formula	system	method	remark	result
Si(111), with one H on each top Si atom	ordered monolayer of the alkene C9H10 (Si-H* + R-CH=CH2 → Si-CH2CH2R*, R = benzyl), 3.13 molecules per nm², 2 per cell	r2SCAN+rVV10 on rev-vdW-DF2 geometries	this kind of calculation missed its lab check; such changes were mostly too negative	change in work function on coating (the step in the vacuum level, with no band bending) -0.43 eV
bare tetragonal SrTiO3(001), SrO-ended	ordered monolayer of the thiol C10H5F17S (R-SH → RS* + H*, R = 1H,1H,2H,2H-perfluorodecyl, H* on a surface anion), 1-molecule cell, 1.65 molecules/nm²	r2SCAN+rVV10 on rev-vdW-DF2 geometries	this kind of calculation missed its lab check; such changes were mostly too negative	change in work function on coating (the step in the vacuum level, with no band bending) 1.05 eV
monoclinic HfO2	W_i, total magnetic moment 1 μB for q = +5 and 0 μB for q = +4	HISS	the spin is unsure; an unsure charge correction; such values missed their lab check	vertical emission energy if radiative (electron capture at charge +5) 3.31 eV; vertical photoionization energy (electron release from charge +4) 5.12 eV
bare AlN(10-10) surface	C atom (in C4H10AlO; bonded to 3 H and C; one of 2 alike) of reacted AlMe2(OiPr) (split into C4H10AlO (on Al and N) and CH3 (on Al)), 0.59 nm⁻² coverage	r2SCAN ΔSCF on r2SCAN+rVV10 geometries	not checked against measurements; other products may be lower	core-level C 1s binding-energy shift (relative to C bonded to 3 H and C in gaseous AlMe2(OiPr)) -0.53 eV; initial-state part of the C 1s shift (relative to C bonded to 3 H and C in gaseous AlMe2(OiPr)) 0.52 eV; final-state (screening) part of the C 1s shift (relative to C bonded to 3 H and C in gaseous AlMe2(OiPr)) -1.05 eV
gaseous FeC18F6H25O5, the monomer of Fe2(ptac)4(OEt)2	derived from the crystal (space group P-1, 1 formula unit per primitive cell)	rev-vdW-DF2	-	dipole moment 1.20 D
a-Ga2O3	O atom (neighbours Ga at 1.84 Å (which has 4 O), Ga at 1.85 Å (4 O), Ga at 2.11 Å (6 O); 3.77 Å from the defect) at an O vacancy (charge +2; the missing O was bonded to 3 Ga; nearest metals Ga at 1.6 Å, Ga at 2.5 Å, Ga at 2.7 Å, Ga at 3.2 Å and Ga at 3.3 Å), 1 eV line broadening, absolute energy scale set by the measured peak of ZnO	r2SCAN with half a core hole	such values missed their lab check; a learned potential made the glass	onset of the O K-edge absorption (where the cross-section reaches 0.25 Mb) 532.20 eV; centroid of the O K-edge absorption (over 528 to 548 eV) 539.13 eV; peak energy of the O K-edge absorption (1st of 2 peaks) 537.2 eV; peak energy of the O K-edge absorption (2nd of 2 peaks) 539.2 eV
interstitial O in amorphous Ga-Zn oxide (Ga:Zn = 2:1)	at a site where it rests at charge 0 as a peroxide ion, with O bonded to Ga at 1.90 Å, and O bonded to Zn at 2.05 Å, Zn at 2.08 Å, Ga at 2.19 Å	r²SCAN	a learned potential made the glass; not checked against measurements, and a related check on crystals missed; the RPA puts such levels lower in energy; one site in one model; includes a lasting rearrangement of the glass	transition level below conduction band (0/-2) 1.04 eV
tetragonal (P42/nmc) Hf0.25Zr0.75O2 with Ga on 12.5% of the cation sites and compensating vacancies on 3.12% of the O sites	stress-free, one quasi-random Zr21Hf7Ga4O62 cell	LDA	not checked against measurements; the tetragonal cell is distorted, and is tetragonal only on average	shortest edge of the pseudocubic cell 5.009 Å; middle edge of the pseudocubic cell 5.034 Å; longest edge of the pseudocubic cell 5.091 Å
CH3C(CH2)N adsorbed on Si-terminated CoSi2(111) precovered with 2.7 Co per nm²	1.12 nm² cell	optB88-vdW//rev-vdW-DF2	the same calculation in rev-vdW-DF2 missed its lab check on clean surfaces	formation energy (against CH4(g), NH3(g) and H2(g)) 2.25 eV; change in adsorption energy from the clean surface (positive if weaker) 0.15 eV
ClF3 adsorbed on bare wurtzite ZnO(10-10)	coverage 0.75 per nm², intact	r2SCAN+rVV10	at best metastable, as a reacted form is lower in r2SCAN+rVV10	shortest bond from adsorbate F to surface Zn 2.02 Å; shortest bond from adsorbate Cl to surface O 1.89 Å; largest change in Cl-F bond length on adsorption 0.201 Å
zinc blende GaP	v_Ga, total magnetic moment 2 μB for q = -1 and 1 μB for q = -2	HISS	this method missed its lab check	transition level above valence band (-1/-2) 1.08 eV; transition level below conduction band (-1/-2) 1.46 eV
amorphous multicomponent oxide with In, Ga and Zn cations in a mole ratio of 1:1:2	Ga atom (neighbours O at 1.91, 1.92, 1.96 and 1.98 Å; H at 1.66 Å; nearest metal Zn at 2.84 Å; 1.66 Å from the defect) at interstitial H (charge -1; as H on metal; nearest metals Ga at 1.7 Å, Zn at 1.8 Å, Zn at 2.3 Å, Ga at 2.4 Å and Ga at 3.5 Å)	HSE06 on r2SCAN geometries	such values missed their lab check; a learned potential made the glass; usually not the lowest form at this charge	quadrupole coupling C_Q of ⁷¹Ga 19.2 MHz; field-gradient asymmetry η 0.35
Ru(0001), with a quarter layer of O in hcp hollows (2×2)	band of the antisymmetric C-H stretch of CH3 bonded to Ru (2 modes per cell) at the reacting site after the step InMe3 → InMe2* + Me*, 1.0 nm² cell	r2SCAN+rVV10	such values missed their lab check in r2SCAN+rVV10; the product may have lower forms	harmonic wavenumber of the band's lowest mode 3026 cm-1; harmonic wavenumber of the band's highest mode 3061 cm-1
the reaction SiH4* → SiH3* + H* on Si-terminated tetragonal MoSi2(112) precovered with 4.8 Cl per nm²	1.24 nm² cell	harmonic transition-state theory on r2SCAN+rVV10//rev-vdW-DF2	the same calculation in rev-vdW-DF2 missed its lab check on clean surfaces' barriers; the saddle has no imaginary mode on a rigid slab; any barrier to entering the layer is left out	log10 of the reaction probability per collision from the gas (300 °C, if the layer doesn't block it) -2.6
polar orthorhombic (Pca21) Hf0.5Zr0.5O2 with Mg on 3.12% of the cation sites and Ta on 6.25% of the cation sites	stress-free, one quasi-random Zr15Hf14Ta2MgO64 cell, uniform polarization reversal with the polar and spacer layers swapping roles	r2SCAN+rVV10	another path to the same state is lower	volume per cation site (at the transition state) 35.40 Å³; calculated band gap (at the transition state) 4.6 eV
antipolar orthorhombic Pbca Hf0.5Zr0.5O2 with cation fractions of 12.5% lanthanum and 6.25% molybdenum	fully relaxed Hf13Zr13La4Mo2O64 supercell, one special quasi-random structure	r²SCAN	not checked against measurements	shortest edge of the pseudocubic cell 5.117 Å; middle edge of the pseudocubic cell 5.157 Å; longest edge of the pseudocubic cell 5.312 Å
gas-phase reaction WCl5(PH3) → WCl5 + PH3	-	ωB97M-V//PBE0-D3(BJ)	this method missed its lab check; spin-orbit coupling is treated only roughly	Gibbs energy of reaction at 500 K and 1 bar -9 kJ/mol; Gibbs energy of reaction at 700 K and 1 bar -37 kJ/mol
O vacancy close to the o-Hf0.5Zr0.5O2(100)/a-Al2O3 heterointerface	site with 2 Al, 1 Hf and 1 Zr neighbors in amorphous Al2O3, 0.1 Å away from interface 2	HISS	one site in one model; the same calculation in HSE06 missed its lab check	effective correlation energy U (charge 0) 0.88 eV
α-quartz SiO2(10-10) with 7.6 vicinal OH/nm²	O atom (bonded to O and Si of the surface) of reacted atomic O (turned into HO2 (with OH from the slab, on Si)), 0.76 nm⁻² coverage	r2SCAN on r2SCAN+rVV10 geometries	other products may be lower	Bader charge of O (ground state) -0.82 e
clean β-Si3N4(0001) surface	band of the antisymmetric Si-N stretch of N bonded to three Si (mixed with the skeletal bend at Si bonded to four N; the lower in wavenumber of 2 such; one mode per cell) at the reacting site after the step SiMe3(NMe2) → SiMe3* + NMe2*, cell area 1.5 nm²	rev-vdW-DF2	such values missed their lab check in r2SCAN+rVV10; the product may have lower forms	harmonic wavenumber 840 cm-1
first intermediate in the aqueous cleavage of the Ga-N bond of Ga(OH)2(H2O)-NHGa(OH)2(H2O) (a cluster model of GaN) by two HF	3 further explicit waters, etchant at 1 mol/L, its parts already together, a path on which the metal first binds the new group; at this point: with the bond whole and a new group other than water on the metal	B3LYP-D4/C-PCM	-	angle between the new bond and the bond to the leaving group 121 degrees
clean GaAs(110)	reaction GaCl3(g) → GaCl2* + Cl* (dissociative adsorption; GaCl2 goes to the Ga atom and Cl to the As atom) at two top atoms that face each other across a trough (bare Ga and bare As), 1.35 nm² cell	r2SCAN+rVV10	this method missed its lab check on barriers; a higher saddle may lie on the way	activation barrier (from the adsorbed state) 2.46 eV; transition-state energy (relative to the separated reactants) 0.19 eV; reverse barrier 0.77 eV
amorphous In-Ga oxide (In:Ga = 1:2)	Ga atom (neighbours O at 1.81, 1.82 and 1.90 Å; H at 1.62 Å; nearest metal Ga at 3.15 Å; 1.62 Å from the defect) at an O vacancy holding one H (charge +1; as H on metal; the missing O was bonded to 2 In and 1 Ga; nearest metals Ga at 1.7 Å, In at 2.1 Å, In at 2.3 Å, Ga at 3.4 Å and Ga at 3.5 Å)	r²SCAN	such values missed their lab check; a learned potential made the glass	quadrupole coupling C_Q of ⁷¹Ga 14.4 MHz; field-gradient asymmetry η 0.85
reaction AlCl3* → AlCl2* + Cl* on Al-terminated γ-TiAl(110) precovered with 6.6 I per nm²	surface cell area 1.37 nm²	rev-vdW-DF2	the barrier may be far too high, as the path may not begin at the reactant's lowest pose; the surface itself rearranges; may include a further rebuilding of the surface	Al-Cl distance in the transition state (breaking bond) 2.41 Å; magnitude of the transition state's imaginary frequency (rigid slab) 42 cm-1; net Bader charge on the adsorbate in the transition state -0.17 e; zero-point correction to the forward barrier -0.01 eV